DFT results

A Zn atom (bonded to 5 O at 1.92 to 2.24 Å) in a-InGaZnO$_{4}$ (cooling rate 270 K/ps) (defect-free, melt-quenched sample 3) was studied in HSE06 on r2SCAN geometries (remark: such values missed their lab check; a learned potential made the glass), where its ⁶⁷Zn quadrupole coupling constant (C_Q) equals -26.9 MHz.